Simulation summary

[rev-vdW-DF2 with spin-orbit coupling] 1L MgCl2 on 1L HfS2 with parallel alignment and AbC-AbC stacking order, stacking notation starts at the bottom, capitals mark anions, common in-plane lattice imposed on the layers (remark: not checked against measurements): calculated band gap = 1.12 eV
[ωB97M-V/C-PCM//B3LYP-D4 with no outer waters and a literature proton hydration energy] dissociation of [Cu(NO3)(H2O)5]⁺ into [Cu(NO3)(OH)(H2O)4] and H⁺ in aqueous solution, ligand, in any protonation state: nitrate (remark: the same calculation in ωB97M-V/SMD missed its lab check): pKa at 25 °C = 4.6
[PBEsol + non-self-consistent spin-orbit coupling on rescaled r²SCAN geometries] Pd2Al3 (P-3m1), free-standing 0.49 nm diameter [2-1-10] nanowire, 5 atoms per repeat, as Al3Pd2, 300 K, current along the wire (remark: not checked against measurements; partly reconstructed from the ideal cut): ballistic conductance (Fermi level shifted by -0.2 eV) = 2.94 G₀, ballistic conductance (Fermi level shifted by -0.1 eV) = 3.00 G₀, ballistic conductance (Fermi level shifted by +0.1 eV) = 2.99 G₀, ballistic conductance (Fermi level shifted by +0.2 eV) = 2.91 G₀
[optB86b-vdW] monolayer ZrS2 on a polar monolayer of CuGaP2Se6, √3×√3 on 1×1 cells, rotated by 30°, the polar layer strained to fit, the polar layer's dipole towards ZrS2, which lies on its side with the Cu (remark: not checked against measurements; sensitive to the choice of valence shells): interlayer binding energy = 22.78 meV/Å², interlayer spacing between the facing atomic planes = 3.060 Å
[HISS] rhombohedral lanthanum aluminate (R-3c, No. 167), Fe_Al, total spin moment of 4 μB in the +1 charge state and 5 μB in the 0 charge state: mass-weighted displacement ΔQ between the charge states (+1/0) = 2.08 amu^½ Å, largest displacement of an atom between the charge states (+1/0) = 0.13 Å
[r²SCAN+rVV10] α-cristobalite SiO2(101) with 4.9 single silanols per nm², reaction Sn-O-H* + Ti(OMe)4 → Sn-O-Ti(OMe)3* + MeOH (next cycle's ligand exchange; following O-H* + SnCl4 → O-SnCl3* + HCl and then O-SnCl3* + H2O → O-SnCl2(OH)* + HCl and then O-SnCl2(OH)* + H2O → O-SnCl(OH)2* + HCl and then O-SnCl(OH)2* + H2O → O-Sn(OH)3* + HCl; the grafted Sn is bonded to one O and one OH of the surface), 1.63 nm² cell (remark: the starting surface has a lower form): highest occupied level of the slab (before the step, relative to vacuum) = -7.86 eV, lowest unoccupied level of the slab (before the step, relative to vacuum) = -2.91 eV
[rev-vdW-DF2] HfBr4(g) + 8 SiH2I2(g) → HfSi2(s) + 4 SiI4(g) + 2 SiBr2(g) + 8 H2(g) (remark: this method missed its lab check, putting depositions too far uphill): electronic reaction energy = 2.97 eV, reaction free energy with each gas at 1 bar (200 °C) = 0.58 eV, reaction free energy with each gas at 1 bar (300 °C) = 0.15 eV, reaction free energy with each gas at 1 bar (400 °C) = -0.30 eV
[PBE0-D3(BJ)/SMD//B3LYP-D4] Ti-O bond breaking by HF2⁻(aq) in TiO2 modeled as a Ti(OH)3-OTi(OH)3 cluster, 1 more explicit water molecule(s), etchant 1 M, mechanism in which the metal first takes up the new group (remark: this method missed its lab check; includes the metal's uptake of water; the metal may hold too few waters; with so few waters the separated reactants lie too high, so the etchant seems too reactive; forms with a further bridge, which can be much lower, were left out): Gibbs energy of the reactant complex relative to the separated reactants (25 °C) = -5.7 kJ/mol, Gibbs energy of the first transition state relative to the separated reactants (Ti-F forms, 25 °C) = 19.8 kJ/mol, Gibbs energy of the first intermediate relative to the separated reactants (with the bond whole and a new group other than water on the metal, 25 °C) = -26.4 kJ/mol, Gibbs energy of the second transition state relative to the separated reactants (Ti-F forms, 25 °C) = -2.1 kJ/mol, Gibbs energy of the second intermediate relative to the separated reactants (with the bond whole and a new group other than water on the metal, 25 °C) = -48.0 kJ/mol, Gibbs energy of the third transition state relative to the separated reactants (Ti-O breaks, 25 °C) = 3.0 kJ/mol
[r2SCAN meta-GGA] NbAl3 (niobium trialuminide) (I4/mmm, No. 139), D0₂₂, equal triaxial tension: hydrostatic tensile stress (at 12% mean linear strain) = 22.7 GPa, hydrostatic tensile stress (at 14% mean linear strain) = 23.3 GPa, hydrostatic tensile stress (at 16% mean linear strain) = 23.4 GPa, hydrostatic tensile stress (at 18% mean linear strain) = 23.1 GPa, hydrostatic tensile stress (at 20% mean linear strain) = 22.5 GPa
[DD-PBE0 on HSE06 geometries] HfSiO4 (hafnium silicate) (I41/amd, No. 141), Co_Hf, charge 0, spin 5/2, about Cs symmetry, nucleus: O with 1 Si at 1.63 Å, 1 Co at 1.98 Å and 1 Hf at 2.23 Å, 1.98 Å from the atom with the most spin (remark: the sign means little, as η is near 1): quadrupole coupling eQVzz/h of ¹⁷O = -3.08 MHz
[RPBE//r²SCAN+rVV10] initially clean Au(111) after adsorption of 20.6 O atoms per nm², removal of one surface atom as AuO(g), cell area 0.87 nm² (remark: not checked against measurements; a rebuilt layer, which a real surface needn't reach; an upper bound): removal energy (at the easiest site found, with any ligands taken from the surface) = 3.56 eV
[r²SCAN-D4/SMD//B3LYP-D4] the aqueous cleavage of the Ge-Ge bond of GeH(OH)2-GeH3 (a cluster model of germanium) by NH2O⁻, 3 further explicit waters, etchant at 1 mol/L, associative path (remark: this method missed its lab check; the change with temperature is unreliable; ωB97M-V's barriers for Ge and SiGe are far above those from measured etch rates): log10 of the Eyring rate per bond in s⁻¹ (80 °C, 1 mol/L of etchant) = 1.7
[rev-vdW-DF2 with HSE06 band edges] C-type dysprosium oxide, Sc_Dy, 8a site, 6-fold coordinated by O, average neighbour distance 2.28 Å, with elemental reservoirs (remark: the guest's 4f shell is frozen; not checked against measurements): formation energy with Fermi level in mid gap = 0.03 eV, most stable charge with Fermi level in mid gap = 0.00 e
[DD-PBE0 on HSE06 geometries] alpha-Al2O3 (R-3c), Ta on Al's site, charge +1, spin 1/2, about C1 symmetry, nucleus: Al with 6 O at 1.84 to 1.98 Å, 3.29 Å from the atom with the most spin: quadrupole coupling eQVzz/h of ²⁷Al = 2.42 MHz, net spin on the atom (in its Voronoi cell) = 0.005 electrons
[PBEsol (partly with r²SCAN force constants) + T-matrix and Boltzmann transport] c-boron nitride, Co_B, neutral defect with 2 unpaired electrons (remark: the same calculation in r2SCAN missed its lab check; leaves out scattering by the defect's spin or reorientation; rough, as its electronic state depends on the k-points; the force constants are rough; sensitive to a small gap between the defect's levels): threshold defect concentration (lowering the lattice thermal conductivity at 300 K by 10%) = 2.7e+18 cm⁻³, threshold defect concentration (lowering the lattice thermal conductivity at 300 K by 50%) = 4.6e+19 cm⁻³
[RPBE] TiN (titanium nitride) (Fm-3m, No. 225), periodically ordered alloy containing 1 Fe_Ti per 8 Ti lattice sites, neutral Ti7FeN8 cell of symmetry Fm-3m: mean lattice constant a (of the host's cell) = 4.273 Å
[r²SCAN+rVV10//rev-vdW-DF2] reaction Hf(NH2)(Cp)* → HfCp(NH)* + H* on Hf/N-terminated HfN(100) (remark: the same calculation in rev-vdW-DF2 missed its lab check; the barrier may be too low, as DFT didn't follow the whole path): activation barrier from the adsorbed reactant = 0.76 eV
[r²SCAN molecular dynamics] fluorinated monoclinic HfO2(-111) with 18.3 × 10¹⁴ F atoms/cm², one impact of a neutral 25 eV F atom, normal incidence, aimed 0.1 Å from the highest Hf atom, on a line passing 0.54 Å from an F 1.8 Å above the top and 0.10 Å from an Hf at the top, slab at 0 K, depths below the host's highest atom, negative above it (remark: one trajectory, not a mean): distance from the projectile to its nearest atom (at 0.6 fs) = 2.81 Å, distance from the projectile to its nearest atom (at 4.5 fs) = 2.20 Å, distance from the projectile to its nearest atom (at 8.5 fs) = 1.60 Å, distance from the projectile to its nearest atom (at 12.9 fs) = 1.13 Å, distance from the projectile to its nearest atom (at 14.4 fs) = 1.11 Å, distance from the projectile to its nearest atom (at 19.7 fs) = 1.66 Å
[rev-vdW-DF2] SiF3CH3* → SiF2CH3* + F* on the Mo/Si-terminated (110) surface of tetragonal MoSi2 (remark: this method missed its lab check; DFT didn't follow the whole path): activation barrier from the adsorbed reactant = 0.65 eV, energy of the transition state relative to the gas-phase reactant = 0.25 eV
[optB88-vdW//rev-vdW-DF2] CO2 dissociation to CO + O on Mo(321) with 9.0 preadsorbed CO per nm², A = 1.11 nm² (remark: the same calculation in rev-vdW-DF2 missed its lab check on clean surfaces' barriers; the layer has a lower arrangement that the search missed; the barrier may be far too high, as the path may not begin at the reactant's lowest pose; the layer rearranges into a higher form than its reference, and a lower one may exist; the search may have missed a lower arrangement of the layer): energy of the transition state less that on the clean surface, both relative to the gas = 1.12 eV
[DFT (PBEsol)] β-Si3N4(10-10) with 4.5 NH2 and 4.5 NH per nm², band of the rock of CH3 bonded to Si (mixed with the antisymmetric Si-C stretch of CH3 bonded to Si; motion of the slab's own bonds; the 3rd highest in wavenumber of 3 such; 2 modes per cell) at the reacting site after the step N-H* + SiMe3(NMe2) → N-SiMe3* + HNMe2, 1.3 nm² cell (remark: such values missed their lab check in r2SCAN+rVV10; the product may have lower forms; less sure, as it couples to atoms that were held): harmonic wavenumber (intensity-weighted mean) = 649 cm-1
[r2SCAN meta-GGA] amorphous indium gallium oxide with an atomic In:Ga ratio of 1:2, O atom (bonded to 1 In and 2 Ga; 2.57 Å from the defect) at interstitial H (charge -1; as a hydroxyl; nearest metals Ga at 2.5 Å, In at 2.7 Å, Ga at 3.1 Å, In at 3.2 Å and Ga at 3.2 Å) (remark: not checked against measurements; a learned potential made the glass; the structure isn't a minimum in HSE06; metals trap two of the electrons, and in HSE06 such forms are almost never as stable as charge +1; includes a lasting rearrangement of the glass; without the cell's charged background, about 0.2 eV higher per unit of positive charge; with the core hole its sign may differ): initial-state O 1s binding-energy shift (relative to its element's mean in the defect-free film) = -0.43 eV, initial-state O 1s binding-energy shift (relative to the same atom without the defect) = -0.28 eV
[HSE06 hybrid DFT] phosphorus substituting for silicon with added hydrogen close to the interface between Si4O5N2 and Si(001), 3.5 Å from interface 1 on the Si side (remark: one site in one model; a metastable level; its depth differs with its charge; this method missed its lab check): transition level above valence band of Si (+2/+1) = 0.73 eV
[PBEsol at r²SCAN's lattice] wurtzite zinc oxide, (Cu_Zn + Si_Zn) complex, charge +1, C1 symmetry, local vibrational mode: the highest of 6, mainly a stretch of O-Si (remark: its lab check passed, but had no case like this): harmonic wavenumber = 878 cm-1